Simulation summary

step in which adsorbed CH2CHCHC and adsorbed O react to give adsorbed CHCHCHC and adsorbed OH on Ru(10-11)
functional: harmonic transition-state theory on r2SCAN+rVV10//rev-vdW-DF2
remark: the same calculation in rev-vdW-DF2 missed its lab check on barriers; a lower path, on which other bonds change too, may exist
200 °C forward rate constant per site at unit coverages, log10(k/s⁻¹): -3.1
300 °C forward rate constant per site at unit coverages, log10(k/s⁻¹): -0.3
400 °C forward rate constant per site at unit coverages, log10(k/s⁻¹): 1.7
log10 of the backward rate constant in site⁻¹ s⁻¹ at 300 °C and unit coverages: 0.1

C–O bond scission of adsorbed CO to C* and O* on Mo(111)
functional: harmonic transition-state theory on optB88-vdW//rev-vdW-DF2
remark: the same calculation in rev-vdW-DF2 missed its lab check on barriers
decadic logarithm of the forward rate coefficient in s⁻¹ at 200 °C: 6.4
decadic logarithm of the forward rate coefficient in s⁻¹ at 300 °C: 7.5
decadic logarithm of the forward rate coefficient in s⁻¹ at 400 °C: 8.3
log10 of the backward rate constant in site⁻¹ s⁻¹ at 300 °C and unit coverages: -0.1
log₁₀ of the surface reaction probability per collision from the gas phase at 300 °C: 0.0

CHCOH(a) → CCOH(a) + H(a) on the Rh(211) facet
functional: harmonic transition-state theory on optB88-vdW//rev-vdW-DF2
remark: the same calculation in rev-vdW-DF2 missed its lab check on barriers
decadic logarithm of the forward rate coefficient in s⁻¹ at 200 °C: 10.0
decadic logarithm of the forward rate coefficient in s⁻¹ at 300 °C: 10.6
decadic logarithm of the forward rate coefficient in s⁻¹ at 400 °C: 11.0
log10 of the backward rate constant in site⁻¹ s⁻¹ at 300 °C and unit coverages: 7.9
log₁₀ of the surface reaction probability per collision from the gas phase at 300 °C: 0.0